Simulation summary

## NdTh2N3 [Fddd], (010) surface
DFT-r2SCAN results
adsorption energy of whole CH4 in r2SCAN: -0.12 eV